{"compound": "W₂Re", "space_group": "No. 69", "system": "+1% equibiaxial strain in (001)", "method": "GGA-PBEsol", "largest Re–ligand distance in the first coordination shell [Å]": 2.742, "εzz (z normal to the (001) plane) [%]": -0.901}